reduced-density amorphous InGaZnO4 (ρ = 4.75 g cm⁻³), O atom (bonded to 1 In, 1 Ga and 2 Zn; 2.95 Å from the defect) at interstitial H (charge -1; as H on metal; nearest metals Ga at 1.7 Å, Zn at 1.8 Å, Ga at 3.1 Å, In at 3.4 Å and In at 3.5 Å) by HSE06 on r2SCAN geometries (remark: such values missed their lab check; a learned potential made the glass; usually not the lowest form at this charge) → ¹⁷O NMR quadrupolar coupling parameter C_Q 2.65 MHz
m-HfO2, Se dopant on an O site, 4-fold Hf-coordinated O site, mean distance 2.20 Å, total magnetic moment 1 μB for q = +5 and 0 μB for q = +4 by HISS (remark: it has rearranged away from the named sites; one charge is never the lowest (negative U); an unsure charge correction; such values missed their lab check) → E(q = +5, R_eq of q = +4) − E(q = +5, R_eq of q = +5) 0.94 eV, Huang–Rhys factor S for relaxation in charge state +5 from the geometry of charge state +4 28, effective phonon energy ħΩ in charge state +5, along the +5/+4 configuration coordinate 27 meV, E(q = +4, R_eq of q = +5) − E(q = +4, R_eq of q = +4) 1.06 eV, Huang–Rhys factor S for relaxation in charge state +4 from the geometry of charge state +5 30, effective phonon energy ħΩ in charge state +4, along the +5/+4 configuration coordinate 29 meV
low-cristobalite SiO2(101) with 4.9 single silanol groups per square nanometre, reaction Y-O-H* + Hf(NMe2)4 → Y-O-Hf(NMe2)3* + HNMe2 (next cycle's ligand exchange; following O-H* + YCp3 → O-Y(C5H5)2* + CpH and then O-Y(C5H5)2* + H2O → O-Y(C5H5)(OH)* + CpH and then O-Y(C5H5)(OH)* + H2O → O-Y(OH)2* + CpH; the grafted Y is bonded to three O and one OH of the surface), 1.63 nm² supercell by RPBE//r2SCAN+rVV10 (remark: not checked against measurements; a surface group had already gained or lost an atom, unlike in the equation; other bonds change too; the reference surface relaxed to a lower form; the starting fragment isn't quite the equation's) → net reaction energy including product desorption, from separated reactants to separated products -1.70 eV
bond scission in adsorbed C2H6 to give 2 CH3* on Ru(0001) by harmonic transition-state theory on RPBE//rev-vdW-DF2 → base-10 logarithm of the per-site reverse rate constant in s⁻¹ at 300 °C and unit coverages -7.5, log10 of the reactive sticking coefficient at 300 °C -25.2
ZrO2:La (Pca2₁, 6.25% cation-site substitution, 1.56% of O sites vacant for charge balance), (001) film, -2% biaxial strain, one Zr30La2O63 SQS by GGA-PBEsol (remark: not checked against measurements) → ε_r^S (static, mean) 26.4, κ along the surface normal of the film (static, fixed strain) 30.4, average ion-clamped dielectric constant ε_∞ 5.48, static dielectric tensor component ε_11 at fixed strain, with 1 along the long axis a 22.0, constant-strain static dielectric constant, b-axis component 26.7, κ along the polar axis c (static, fixed strain) 30.4
diamond-cubic Ge, Ni in an interstitial position, neutral, defect concentration 1 × 10²⁰ cm⁻³ by r2SCAN + T-matrix and Boltzmann transport (remark: this method missed its lab check; rough, as an atom is too loosely held to be harmonic) → phonon thermal conductivity at 300 K with mean free paths limited to 20 nm by boundary scattering 6.80 W/m-K, phonon thermal conductivity at 300 K with mean free paths limited to 100 nm by boundary scattering 13.1 W/m-K, phonon thermal conductivity at 300 K with mean free paths limited to 1000 nm by boundary scattering 22.7 W/m-K
4H-SiC [P63mc], N in an interstitial position, 4H polytype, charge +1, on the C site with 4 Si at 1.88 to 1.90 Å, atom: N with 1 C at 1.33 Å and 2 Si at 1.73 to 1.77 Å, part of the defect by r2SCAN ΔSCF (remark: such values missed their lab check; less sure, as charge may have moved towards the hole) → N 1s XPS chemical shift vs. N on the C site (q = +1) -0.96 eV, N 1s XPS shift due to final-state effects (referenced to nitrogen substituting for carbon in the +1 charge state) 0.25 eV
α-Al2O3 [R-3c], Hf on Al's site, net spin 0 μB at charge +1 and 1 μB at charge 0 by HISS (remark: such values missed their lab check) → PL FWHM (0 K, hole capture, initial charge 0) 0.74 eV
beta-Si3N4, Ti dopant on a Si site next to a B dopant on a Si site, charge -1, Cs symmetry, local vibrational mode: the 3rd highest of 3, mostly of atoms other than the defect's B, in a phonon gap by HSE06 at r2SCAN's lattice (remark: its lab check passed, but had no case like this; may lie within the host's longitudinal optical band) → vibrational frequency in the harmonic approximation 773 1/cm
first transition state in the aqueous cleavage of the Al-F bond of AlF2(H2O)3-F by HF, 3 further explicit waters, etchant at 1 mol/L, a path on which the metal first binds the new group; at this point: Al-F forms and H transfer by ωB97M-V/SMD//B3LYP-D4 → Al(central)–F(leaving) Wiberg index 0.49, partial charge on the central Al from IAO population analysis 1.56 e, q_IAO(leaving F) -0.69 e, forming-bond Al–F Wiberg index 0.13
cubic Al [Fm-3m], hop of a single Cr impurity into an adjacent Al vacancy, 2.83 Å hop along (0, 0.5, 0.5) in fractional coordinates by PBEsol + a wind-force scattering model (remark: the same calculation in r2SCAN missed its lab check; the functionals differ widely) → wind effective charge–resistivity product K for current along the hop direction (negative if the atom is pushed with the electrons) -455 μΩ·cm
bare (110)-oriented molybdenum surface, C atom (bonded to H, 2 C and Hf; C-C 1.42 to 1.47 Å, C-Hf 2.47 Å) of intact adsorbed HfCp2Me2, θ = 0.89 nm⁻² by RPBE ΔSCF on r2SCAN+rVV10 geometries (remark: its lab check passed, but had no case like this; partly dissociated, with a bond stretched by over 18%; at best metastable, as a reacted form is lower) → C 1s binding energy (referenced to the Fermi level, calibrated to one measured line) 284.09 eV
dissociation of adsorbed HCOO into adsorbed CO2 and H on Rh(211) by rev-vdW-DF2 → r(C···H) of the scissile bond in the transition structure 1.27 Å, ν_imag of the transition state (magnitude, slab frozen) 358 1/cm, q_Bader(ads) at the TS -0.63 e, zero-point energy contribution to the forward activation barrier -0.17 eV
the aqueous cleavage of the Si-O bond of Si(OSiH3)2(CH3)-OSiH3 (a cluster model of a low-k organosilicate) by H3PO4 with H3O⁺, 3 further explicit waters, etchant at 1 mol/L, its parts already together, direct path with no adduct by ωB97M-V/SMD//B3LYP-D4 (remark: this method missed its lab check) → relative electronic energy of the pre-reactive complex (separated reactants set to zero) -37.8 kJ mol⁻¹, electronic energy of the transition state relative to the separated reactants (Si-O forms, Si-O breaks and 2 H transfers) 12.4 kJ/mol, electronic energy of the post-reaction complex with respect to the separated reactants -39.1 kJ mol⁻¹
a-InGaZnO (In:Ga:Zn = 4:1:1), O atom (bonded to 3 In and 1 Zn at 2.04 to 2.19 Å), undefected host, quenched structure no. 1 by HSE06 on r2SCAN geometries (remark: such values missed their lab check; a learned potential made the glass) → ¹⁷O NMR quadrupolar coupling parameter C_Q -2.10 MHz
water-solvated [CrO2Cl2(H2O)2] complex, distorted coordination octahedron, total spin 0 by ωB97M-V/SMD//B3LYP-D4 with no outer waters → HOMO eigenvalue -10.914 eV, lowest unoccupied molecular orbital (LUMO) energy (state may be diffuse) -2.326 eV, solvation energy ΔE_solv in implicit solvent -75.4 kJ mol⁻¹, net dipole moment 8.67 D